SnPd6V (P4/mmm, #123) | r2SCAN | magnetization M 0.00 μB per atom